Task: estimate the DFT-HSE06 result for the complex formed by a substitutional Zn impurity at the Ga site and a vacant As site in gallium arsenide (charge +1, spin 1/2, about Cs symmetry, nucleus: As with 4 Ga at 2.45 to 2.47 Å, 2.45 Å from the atom with the most spin) (remark: this charge is never the stable one; the isotropic part lacks core polarization; in a test radical the isotropic part was over 25% off the all-electron value).
Answer: isotropic hyperfine coupling to arsenic-75 40.8 MHz and ⁷⁵As anisotropic HFCC (A∥ − A_iso)/2 14.8 MHz